SnS:K (N_K = 10^18.56 cm⁻³, T_growth = 300 °C, anion share = 1)
functional: r²SCAN
remark: an upper limit
log10 of the compensating charge density in e/cm³: 12